Simulation summary

Crystal & Space group & System & Method & Result \\
\hline
CoCu & P-6m2, #187 & - & GGA-PBE & D(E) averaged from about 0.2 eV below to about 0.2 eV above E$_{F}$ 0.980 states/eV per atom; average Fermi velocity 3.212 10⁵ m/s; spin polarisation of the electronic states near the Fermi level -65.57 %; maximum spin magnetic moment on a single atom 1.590 μB \\
PbSnO$_{2}$ & - & two-dimensional structure & GGA-PBE & IP 4.6 eV \\